First-principles data

[PBEsol on HSE06 geometries] α-Al2O3 (space group R-3c), Ir on Al's site, charge -1, spin 1/2, about C1 symmetry: sum of Al atomic spin populations = 0.01 electrons, sum of Ir atomic spin populations = 0.67 electrons, sum of O atomic spin populations = 0.32 electrons
[RPBE//rev-vdW-DF2] reaction Zr(cyclo[CCHCHCHCH])(N(CH3)2)3* → Zr(N(CH3)2)3* + cyclo[CCHCHCHCH]* on Al-terminated D023-ZrAl3(110) (remark: this method puts whole depositions too far uphill): reaction energy with each species adsorbed separately = -0.22 eV
[ωB97M-V/SMD//B3LYP-D4] aqueous cleavage of the Si-N bond of SiCl(OH)2-NHSiH3 (a cluster model of nitride with leftover Cl) by HF with H3PO4, 3 further explicit waters, etchant at 1 mol/L, its parts already together, associative path (remark: this method missed its lab check; in ωB97M-V/SMD it lies below a neighboring minimum, so is no barrier from that side): activation free energy ΔG‡ from the isolated reactants to TS1 at 25 °C (H transfer with formation of the Si-O bond) = 39.9 kJ mol⁻¹, Gibbs free energy change from the isolated reactants to the second transition state (hydrogen transfer) at 25 °C = 45.9 kJ mol⁻¹
[HSE06 hybrid DFT] m-ZrO2, F-Ge pair (F_O–Ge_Zr), charge 0, spin 1/2, on the O site with 3 Zr at a mean 2.09 Å, about C1 symmetry, nucleus: Zr with 7 O at 2.06 to 2.28 Å, 3.74 Å from the atom with the most spin (remark: this charge is never the stable one; the isotropic part is numerically unsure by about 3 MHz; the isotropic part lacks core polarization): smallest-magnitude principal value of the ⁹¹Zr hyperfine tensor = -3.01 MHz, intermediate-magnitude principal value of the ⁹¹Zr hyperfine tensor = -3.36 MHz, largest-magnitude principal value of the ⁹¹Zr hyperfine tensor = -5.18 MHz